First-principles data

* F/Si(100)-(2×1) (two F per dimer, one on each atom), one impact of a neutral 5 eV H atom, incident along the normal, on a line that passes 1.31 Å from Si 2.5 Å below the top and 0.63 Å from Si 3.9 Å below the top, slab at 0 K: r2SCAN molecular dynamics (remark: one trajectory, not a mean) max. H depth relative to the highest host atom (positive below, negative above) 2.87 Å, shortest distance reached between the projectile and any fluorine atom 1.93 Å, shortest distance reached between the projectile and any silicon atom 1.02 Å, maximum Si recoil energy in the slab 0.73 eV, maximum F recoil energy in the slab 0.01 eV
* fluorinated monoclinic HfO2(-111), with 18.3 F per nm², one impact of a neutral 25 eV H atom, incident along the normal, aimed at a point 0.1 Å from the highest Hf atom, on a line that passes 0.54 Å from F 1.8 Å above the top and 0.10 Å from Hf at the top, slab at 0 K: r2SCAN molecular dynamics (remark: one trajectory, not a mean) max. H depth relative to the highest host atom (positive below, negative above) -0.49 Å, shortest distance reached between the projectile and any fluorine atom 0.64 Å, shortest distance reached between the projectile and any hafnium atom 1.35 Å, shortest distance reached between the projectile and any oxygen atom 0.61 Å, maximum O recoil energy in the slab 1.51 eV, maximum Hf recoil energy in the slab 0.12 eV
* pristine Ru(0001), one impact of a neutral 25 eV H atom, incident along the normal, aimed at a point 0.1 Å from the highest Ru atom, on a line that passes 0.10 Å from Ru at the top and 1.48 Å from Ru 2.0 Å below the top, slab at 0 K: r2SCAN molecular dynamics (remark: the pseudopotentials make the closest collision's repulsion too high; one trajectory, not a mean; leaves out the loss to the electrons, which may be larger) max. H depth relative to the highest host atom (positive below, negative above) -0.76 Å, shortest distance reached between the projectile and any ruthenium atom 0.77 Å, maximum Ru recoil energy in the slab 0.97 eV